1. Sr₄Bi₂Sb (I-42d, #122): r2SCAN+rVV10 C_abs/V of a small sphere in water (400–700 nm) 8.3 μm²/μm³, C_abs/V of a small sphere in water (700–1350 nm) 9.0 μm²/μm³
2. Ca2Mg5Au3 (Cmc21): DFT (r2SCAN) DOS at the Fermi level 0.45 per eV per atom
3. Ba₂LaTe₃ (P-3m1, #164): r2SCAN+rVV10 position of the reflectivity dip 680 nm, reflectance at the dip 7 %
4. CsSnSbF₆ (P3, #143): DFT (r2SCAN) conduction-band effective mass parallel to the ab plane 1.3 m₀, electron effective mass along [001] 0.99 m₀
5. Nb₃SbTe₃ (P6₃/m, #176): hybrid DFT (HSE06) bandgap calculated with spin–orbit coupling (SOC) 0.00 eV
6. FeNbTe₂ (Pmna, #53): r2SCAN+rVV10 mass per unit volume 7.11 g/cm3
7. Ca₃La₂Si₄ (P2₁/c, #14): DFT (r2SCAN) Pugh's ratio B/G 1.37, compressional wave velocity 5.44 km s⁻¹, sound velocity vT (shear mode) 3.31 km s⁻¹, average elastic wave velocity vm 3.66 km s⁻¹, Debye temperature (ΘD) 367 K, minimum lattice thermal conductivity 0.76 W m-1 K-1
8. Tl₂MnI₂Br₄ (C2/m, #12): r2SCAN+U+rVV10 Vzz(Tl) 3.88 ×10²¹ V/m², quadrupole asymmetry parameter for thallium 0.51, Vzz(Mn) 3.06 ×10²¹ V/m², quadrupole asymmetry parameter for manganese 0.05, unsigned quadrupole coupling constant (QCC) of Mn 24.4 MHz, highest-frequency Mn NQR line 7.32 MHz